Calculated properties

At the B3PW91 level, Li₃NaO₄Sr₂ in Cm (remark: doubtful: it includes the strain energy of another functional's geometry) shows a mixing enthalpy with respect to P3̄m1 Na₂SrO₂ and P3̄m1 Li₂SrO₂ of 21.55 meV atom⁻¹.